Calculated properties

At the harmonic transition-state theory on rev-vdW-DF2 level, the reaction Al(CH3)2Cl* → Al(CH3)Cl* + CH3* on Al-terminated Al3Ta(110) precovered with 17.2 Al per nm² (1.4 nm² cell) (remark: this method missed its lab check on clean surfaces' barriers; may be too fast, as any rise to the separated fragments isn't counted) shows a decadic logarithm of the forward rate coefficient in s⁻¹ at 200 °C of 8.1, a decadic logarithm of the forward rate coefficient in s⁻¹ at 300 °C of 8.7, a decadic logarithm of the forward rate coefficient in s⁻¹ at 400 °C of 9.2 and a common logarithm of the reaction probability per molecule striking the surface from the gas at 300 °C of -0.6. According to RPBE on r2SCAN geometries, a struck As lattice atom in InGaAs₂ (CuAu-ordered zinc blende structure, bonded to 2 Ga and 2 In, 144-atom cell at 0 K, kicked along [1 -0.15 -0.7], 42° from pointing at a bonded neighbour, on a line that passes 1.1 Å from the As atom 4.2 Å ahead, one trajectory after a recoil of 15.7 eV) (remark: not checked against measurements) has a maximum potential energy along the trajectory relative to the perfect crystal of 11.08 eV. At the RPBE level, substitutional Al on the Si site at the coherent C54 TiSi₂(001)/O-terminated α-quartz SiO₂(0001) interface (one solute per 0.59 nm² of interface, 1:1 surface-cell match, rotation angle 0.1°, SiO₂ under -2.9% and -3.4% in-plane strain, a shortest, c longest) (remark: the same calculation in r2SCAN missed its lab check; an idealized interface, with no sites tried inside the SiO2; the conductor would break within itself first; the fracture surfaces are metastable; the bare oxygen-rich face may have a lower form) shows a Rice-Wang ΔW_sep per solute, solute retained on the cleaved TiSi₂ surface (< 0 embrittling) of 1.00 eV. At the HISS level, S on O's site near the interface of amorphous HfO2 on monolayer WS2 (0.7 Å into the amorphous HfO2 from interface 1, at a site bonded to 2 Hf) (remark: one site in one model; shallow levels aren't counted) shows a stable defect charge at E_F = E_V of 1L-WS₂ of 2 e and a thermodynamically stable charge state q at E_F = E_c of monolayer WS₂ of 0.00 e. At the LAK on r2SCAN geometries level, zinc-blende SiC (3C, F-43m) with 3.12% Mn substitution on the Si sublattice (1.5×10²¹ dopants/cm³) (periodic neutral impurities, r2SCAN lattice of the undoped host, spin-orbit coupling neglected) (remark: not checked against measurements; the conduction band edge is ill-defined) shows an energy change from undoped to doped crystal for the lowest majority-spin sublevel of the conduction band minimum of -0.605 eV, a spectral weight of the lowest CBM-derived majority-spin level of 22 %, a doping-induced shift of the second-lowest sublevel of the split conduction band edge (majority spin) of 0.313 eV and a majority-spin spectral weight of the second-lowest split conduction-band-edge level of 74 %. At the r2SCAN ΔSCF on r2SCAN+rVV10 geometries level, a C atom (in C10H29N5Ta; bonded to 2 H and N, and to Si of the surface) of reacted Ta(NMe2)5 (split into C8H23N4Ta (on N and Si), H (on N) and C2H6N (on Si)) on bare (0001)-oriented β-Si₃N₄ surface (θ = 0.67 nm⁻²) (remark: its lab check passed, but had no case like this; the surface is metastable, as it has a lower form; other products may be lower) shows a BE(C 1s) relative to E_vac of the surface prior to adsorption (single-line experimental calibration) of 290.25 eV. According to optB88-vdW on rev-vdW-DF2 geometries, an ordered monolayer of the alcohol C4H10O (R-OH → RO* + ½ H2, R = butyl) on bare Al(111) (4.84 molecules per nm², 1 per cell) (remark: not checked against measurements; a thicker slab binds a little more weakly) has a reaction energy per molecule relative to the uncoated surface and gas-phase molecules (negative = favorable) of -1.66 eV. According to r2SCAN on r2SCAN+rVV10 geometries, a surface Ta atom (bonded to 6 O; 3.8 Å below the adsorbate-free surface's top heavy atom) beside intact adsorbed HfCl4 on amorphous Ta2O5 with 4.7 OH per nm² (coverage 0.79 per nm²) (remark: one small patch, and a learned potential made the glass; the surface is metastable, as it has a lower form) has a Bader charge on Ta in the ground state of 2.93 e and a Ta Bader charge (core-hole state, incl. hole charge) of 2.82 e. At the r2SCAN+rVV10//rev-vdW-DF2 level, the sublimation 1/2 Zr2(hmds)2(NMe2)4Cl2(s) → ZrC10ClH30N3Si2(g) (molecular crystal, space group C2/c, 2 formula units per primitive cell) (remark: the same calculation in rev-vdW-DF2 missed its lab check on differences between like compounds) shows a static sublimation energy without vibrational contributions of 129.5 kJ mol⁻¹ and a latent heat of sublimation at 298 K, estimated by subtracting 2RT from the static energy of 124.5 kJ mol⁻¹. According to rev-vdW-DF2, a stack of 5 WSe₂ monolayers in AbA BaB AcA CaC AcA order (sites labeled bottom to top, uppercase for anions and lowercase for cations) (remark: not checked against measurements; sensitive to the choice of valence shells) has a per-interface interlayer cohesive energy of 22.95 meV/Å^2. At the PBEsol ΔSCF on r2SCAN geometries level, the Sb–Si complex (Sb_Ge–Si_Ge) in rutile germania (#136) (charge +1, atom: O with 1 Si at 1.81 Å, 1 Ge at 1.96 Å and 1 Sb at 1.96 Å, 1.8 Å from the defect) (remark: such values missed their lab check) shows an O 1s core-level binding energy shift from the defect-free crystal of 0.67 eV. At the DLPNO-CCSD(T)/CBS//B3LYP-D4 plus ωB97M-V/SMD solvation level, the aqueous reaction H2O2 + Se(GeH3)(GeH2OH) → H2O + Se(GeH3)(OGeH2OH) (undissociated molecules at 1 mol/L in pure water, no explicit solvent) (remark: checked against only a few measurements) shows a Gibbs free energy change for the reaction at 25 °C of -194.6 kJ mol⁻¹. At the r2SCAN+rVV10 level, one Ga atom on a free-standing octahedral (1T) ZrS₂ monolayer missing one S atom from the upper face and a nearest S atom from the lower face (at its landing site) (remark: this method missed its lab check) shows a d_⊥ from the sheet mid-plane of 2.40 Å. According to DFT (PBEsol), AlAs (F-43m) (in compression along [110], other stresses relaxed) (remark: not checked against measurements; in r2SCAN an instability sets in before the peak) has an ideal strength in compression (first peak of true stress vs. strain) of 21.3 GPa and an engineering compressive strain at the ideal compressive strength of 16 %. According to RPBE on rescaled r2SCAN geometries, cleavage along a (111) plane doped with Ta at Rh sites in rhodium metal (#225) (Γ_Ta = 4.0 nm⁻² (1 per 4 primitive 2D cells), cell charge q = 0, cleaved between atomic planes spaced by 2.19 Å) (remark: not checked against measurements; may be of another magnetic state) has a relaxed work of separation W_sep (both surfaces combined) of 3.98 J/m^2. At the hybrid DFT (HSE06) level, an Al vacancy near the interface of Al2O3 on Al0.25Ga0.75N(0001) (4.1 Å into the Al0.25Ga0.75N from interface 2, the N face, (000-1), of Al0.25Ga0.75N against Al2O3, at a site bonded to 4 N) (remark: one site in one model; the defect moves or rebonds away from this site; not converged with the cell's size; this method missed its lab check; includes rebonding) shows an optical (vertical) defect level for charge +4 → +3, referenced to the valence band edge of Al₀.₂₅Ga₀.₇₅N of 1.08 eV, a Franck-Condon relaxation energy in charge state +3 after the vertical transition from +4 of 0.82 eV, an optical (vertical) defect level for charge +3 → +4, referenced to the valence band edge of Al₀.₂₅Ga₀.₇₅N of -0.62 eV, a Franck-Condon relaxation energy in charge state +4 after the vertical transition from +3 of 0.88 eV and a mass-weighted displacement ΔQ between charge states +4 and +3 of 15.4 amu^½ Å. At the binary-encounter-Bethe (BEB) theory on G0W0 levels//ωB97X-D3(BJ) level, gaseous Zn(iBu) (name: isobutylzinc) (remark: not checked against measurements) shows an electron energy at the peak of the ionisation cross section of 74 eV. At the r2SCAN+rVV10 level, the reaction H2Se(g) → SeH* + H* (dissociative adsorption; SeH goes to the Ge adatom and H to the Ge rest atom) at an adatom and the nearest rest atom (bare Ge and bare Ge) on clean Ge(111)-2×2 with adatoms (1.66 nm² cell) shows a zero-point energy correction to the activation energy from the adsorbed state of -0.03 eV, a zero-point energy correction to the transition-state energy relative to the separated reactants of 0.00 eV, a change in zero-point energy on adsorption, before reaction of 0.03 eV and a zero-point energy correction to the reaction energy from the separated reactants to the product of 0.06 eV. According to optB86b-vdW on r2SCAN geometries, vacancy-assisted Fe migration in palladium silicide (#189) (occupying the Pd lattice site, associated with a missing Pd atom) (remark: the same calculation in r2SCAN missed its lab check; a lower path may be missing) has an extrinsic diffusion activation energy (fixed vacancy concentration) of 0.93 eV. According to B2GP-PLYP-D3(BJ)//ωB97X-D3(BJ), the gas-phase dissociative ionization e⁻ + Pt(OH)(dmap) → Pt(dmap) + OH⁺ + 2 e⁻ (dmap: 1-dimethylamino-2-propoxo) (remark: not checked against measurements) has a thermochemical onset at 0 K of 17.01 eV. According to hybrid DFT (HSE06), the As–Ti complex (As_Si–Ti_Si) in 4H-silicon carbide (4H polytype, charge 0, spin 1/2, on the hexagonal site of Si and the quasi-cubic site of Si, about Cs symmetry, nucleus: As with 4 C at 1.89 to 1.94 Å, part of the defect, 3.2 Å from the atom with the most spin) (remark: the isotropic part lacks core polarization; in a test radical the isotropic part was over 25% off the all-electron value) has an isotropic hyperfine coupling to arsenic-75 of 273 MHz and a ⁷⁵As anisotropic HFCC (A∥ − A_iso)/2 of 6.08 MHz. According to r2SCAN+rVV10, the reaction Zn-O + HBr → Zn-Br + H-O of one molecule with one Zn-O bond in non-crystalline InGaZnO₄ (at a representative 1.98 Å Zn–O bond, attacked Zn coordinated by 4 O, leaving O by 3 Zn and 1 In at 86°, 109° and 114° to the bond) (remark: a learned potential made the glass; the molecule falls apart with no barrier; the attacked bond doesn't fully break) has a calculated zone-centre energy gap of the cell at the product geometry of 1.27 eV. According to harmonic transition-state theory on RPBE//rev-vdW-DF2, the Ni(PF₃)_ads → Ni_ads + PF₃_ads step on the Al-terminated NiAl(100) surface (remark: only an estimate, as no saddle converged) has a decadic logarithm of the forward rate coefficient in s⁻¹ at 200 °C of 0.8, a decadic logarithm of the forward rate coefficient in s⁻¹ at 300 °C of 2.9, a decadic logarithm of the forward rate coefficient in s⁻¹ at 400 °C of 4.4 and a common logarithm of the rate constant of the back reaction in s⁻¹ per site, at 300 °C and unit coverages of -0.5. According to r2SCAN ΔSCF on r2SCAN+rVV10 geometries, a surface Zn atom (bonded to 3 O, and to Cl of the adsorbate; level with the adsorbate-free surface's top heavy atom; Zn-O 1.94 to 2.08 Å, Zn-adsorbate Cl 2.29 Å) beside reacted HCl (split into Cl (on Zn) and H (on O)) on ZnO(10-10) (wurtzite, clean surface) (θ = 0.75 nm⁻²) (remark: its lab check passed, but had no case like this; its calibration, in a metal, may not carry over; other products may be lower) has a BE(Zn 2p3/2) relative to E_vac of the surface prior to adsorption (single-line experimental calibration) of 1026.99 eV.